DFT results

crystal	symmetry	theory	energy to promote an f electron to empty band states (Hubbard-I limit) [eV]
Sm16AsS15	P4/mmm	PBEsol	6.2